Calculated properties

crystal; case; functional; remark; result
gas-phase dissociation Ti(MeCp)F3⁺ → Ti(MeCp)F2 + F⁺; -; ωB97M-V//ωB97X-D3(BJ); not checked against measurements; 0 K dissociation energy 13.63 eV
Ru in place of Al at the Σ = 5 (310) symmetric tilt grain boundary (tilt axis [001]) in θ-CuAl2; one Al atom replaced by solute per 0.91 nm² of GB, 2.4 Å from the boundary plane; r²SCAN; not checked against measurements; segregation energy relative to a substitutional site in bulk CuAl2 (negative = favorable segregation) -0.17 eV
substitution of H2NSO3⁻ for H2O in aqueous [In(H2O)6]³⁺ to form [In(H2NSO3)(H2O)5]²⁺; ligand, in any protonation state: sulfamate; r²SCAN-D4/SMD//B3LYP-D4 with 12 explicit outer waters; "the same calculation in ωB97M-V/SMD missed its lab check; the method's mean absolute error on like measurements is 1.9 log units"; log10 of the stability constant at 25 °C -0.5
BH on Ir(111); slab cell with a surface area of 1.03 nm²; optB88-vdW//rev-vdW-DF2; -; "mean formation energy per adsorbate at 1.0 per nm², against BH3(g) and H2(g) -2.07 eV; mean formation energy per adsorbate at 3.9 per nm², against BH3(g) and H2(g) -2.06 eV; mean formation energy per adsorbate at 7.8 per nm², against BH3(g) and H2(g) -2.03 eV; mean formation energy per adsorbate at 9.7 per nm², against BH3(g) and H2(g) -2.01 eV; mean formation energy per adsorbate at 11.6 per nm², against BH3(g) and H2(g) -1.97 eV; mean formation energy per adsorbate at 13.6 per nm², against BH3(g) and H2(g) -1.95 eV"
P on Se's site in free-standing monolayer 1T-ZrSe2; -; HSE06; "depends on the cell's size; such values missed their lab check"; "(2+/+) CTL above the VBM -0.24 eV; (2+/+) CTL below the CBM 1.44 eV; defect level ε(+2/+1) with respect to the vacuum level -6.41 eV"
substitutional CO at the Se site in a freestanding InSe monolayer; -; dielectric-dependent range-separated hybrid r²SCAN; a charge is only barely stable; "preferred charge state when the Fermi level lies at the middle of the band gap 0.00 e; highest stable charge state 2 e; minimum stable defect charge q_min -2 e"
the aqueous reaction HF + Si(OH)(SiH3)2(SnH3) → SiF(OH)(SiH3)(SnH3) + SiH4; undissociated molecules at 1 mol/L in pure water, no explicit solvent; ωB97M-V/C-PCM//B3LYP-D4; checked against only a few measurements; change in Gibbs energy on reaction at 25 °C -132.3 kJ mol⁻¹
MeCHO adsorbed on Si(100)-(2×1), with one H on each dimer atom; coverage 0.85 per nm², intact; r²SCAN+rVV10; at best metastable, as a reacted form is lower in r2SCAN+rVV10; "net Bader charge of the adsorbate -0.03 e; vacuum level shift upon adsorption -0.71 eV"
a free-standing (001) film of 6 cation layers cut from polar orthorhombic (Pca21) HfO2; polar axis c, 1×2 cell, with 2 × (OH⁻ added on the positive face and H⁺ added on the negative face), doped with 2 Dy for Hf and 1 O vacancy per 52 Å² cell, dopants in the outermost cation layer at the polarization's negative face; one-shot HSE06 on r²SCAN+rVV10 orbitals and geometries; not checked against measurements; solution energy (taking up bixbyite Dy2O3 and giving off monoclinic HfO2) -0.447 eV per Dy
oxygen-deficient Al-doped rutile TiO2 (2 Ti-site Al and 1 O vacancy in 8 f.u.); lowest arrangement found, (100) film at 0% biaxial strain, space group Cm, the ideal rutile cell's axes; LDA; "not checked against measurements; undoped rutile TiO2 comes out much too soft; includes local shifts around the defects"; "site-averaged Ti polar displacement δ_a 0.033 Å; average Ti polar off-centering along b 0.033 Å; polar displacement parallel to c averaged over titanium sites 0.041 Å; ionic polarisation (point-charge model, formal valences) 11.5 μC/cm2"
beta-silicon nitride; Ge-for-Si substitution neighboring a P-for-Si substitution (Ge_Si–P_Si), charge +1, C1 symmetry, atom: the defect's P, with 4 N as neighbours; r²SCAN; -; "Einstein frequency along the stiffest axis (all other atoms fixed) 651 1/cm; Einstein wavenumber along the intermediate principal axis (all other atoms fixed) 631 1/cm; Einstein wavenumber along the softest principal axis (all other atoms fixed) 607 1/cm"
the aqueous cleavage of the Si-Br bond of Si(SiH3)3-Br (a cluster model of silicon after a halogen's etch) by OH⁻; 3 further explicit waters, etchant at 1 mol/L, direct path with no adduct; r²SCAN-D4/SMD//B3LYP-D4; "this method missed its lab check; rough, as its top isn't a saddle"; "effective activation Gibbs energy at 25 °C (maximum rise above the lowest preceding minimum, reactants included) 40.1 kJ mol⁻¹; decadic logarithm of the Eyring–Polanyi rate per bond in s⁻¹ at 25 °C with etchant at 1 mol dm⁻³ 5.8"